Computed values

Rb2CaCe2Se6 (C2/m) was studied in r2SCAN+rVV10, where its average Bader volume of Rb equals 29.6 Å³, its average Bader volume of Ca equals 14.2 Å³, its average Bader volume of Ce equals 19.6 Å³ and its average Bader volume of Se equals 40.3 Å³.

Within r²SCAN, Zr2Ru6C (Fm-3m) is found to have a real part ε1 of the complex permittivity for 633 nm light of 8.9 and a dielectric loss factor ε″ at 633 nm wavelength of 19.

rhombohedral bismuth cobalt sulfide (BiCoS2) (R-3m, No. 166) was studied in r²SCAN, where its imaginary part of the interband dielectric function at 0.5 eV equals 2.2, its imaginary part of the interband dielectric function at 0.75 eV equals 4.7, its imaginary part of the interband dielectric function at 1 eV equals 10, its imaginary part of the interband dielectric function at 1.25 eV equals 14, its imaginary part of the interband dielectric function at 1.5 eV equals 19 and its imaginary part of the interband dielectric function at 2 eV equals 17.

Within r²SCAN, orthorhombic intermetallic Ca3Ag5Ga6 (Immm, No. 71) is found to have an imaginary part of the interband dielectric function at 0.5 eV of 82, an imaginary part of the interband dielectric function at 0.75 eV of 72, an imaginary part of the interband dielectric function at 1 eV of 51, an imaginary part of the interband dielectric function at 1.25 eV of 36, an imaginary part of the interband dielectric function at 1.5 eV of 29 and an imaginary part of the interband dielectric function at 2 eV of 18.

orthorhombic CoF5FrOTi (Imma, No. 74) was studied in r2SCAN+U, where its F 2p orbital occupancy per atom equals 5.7 and its band center ε_2p − E_VBM of occupied F states equals -4.12 eV.

triclinic C24H24MnN6O10 (P-1, No. 2) was studied in r2SCAN+rVV10, where its ⟨q_Bader⟩(N) equals -0.61 e, its ⟨q_Bader⟩(H) equals 0.21 e, its ⟨q_Bader⟩(Mn) equals 1.57 e, its ⟨q_Bader⟩(C) equals 0.24 e and its ⟨q_Bader⟩(O) equals -0.85 e.

VPd2Pt5 (Pbam) was studied in r²SCAN, where its plasma frequency equals 3.60 eV, its Fermi velocity vF (rms) equals 2.81 ×10⁵ m/s, its electrical resistivity times electron MFP equals 12.5 ×10⁻¹⁶ Ω m², its plasma frequency along the direction where it is lowest equals 2.93 eV, its largest intraband plasma frequency equals 4.56 eV and its ρλ product along the best axis equals 8.83 ×10⁻¹⁶ Ω m².

Within r2SCAN+U, hexagonal magnesium cobalt oxide (Mg2Co3O8) (P63mc, No. 186) is found to have a ⟨q_Bader⟩(Mg) of 1.76 e, a ⟨q_Bader⟩(Co) of 1.67 e and a ⟨q_Bader⟩(O) of -1.07 e.

monoclinic ordered Ta0.5Nb2.5Ru2 (C2/m, No. 12) was studied in r²SCAN (remark: metallic, and in good metals electrons carry most of the heat), where its B/G equals 2.84, its longitudinal sound velocity equals 5.70 km/s, its shear wave velocity equals 2.79 km/s, its average sound speed v_avg equals 3.14 km/s, its θ_Debye equals 370 K and its minimum phonon thermal conductivity equals 0.99 W/(m·K).

Within HSE06, monoclinic copper nickel aluminum sulfide (Cu2NiAlS4) (C2, No. 5) is found to have a computed minimum direct band gap of 0.39 eV.

monoclinic C7H7BrO (P21, No. 4) was studied in r2SCAN+rVV10, where its stiffness matrix element C46 equals 3.4 GPa.

Within r²SCAN, orthorhombic lithium cobalt nitride (LiCoN) (Pnma, No. 62) is found to have an electron band mass of 1.20 m_0.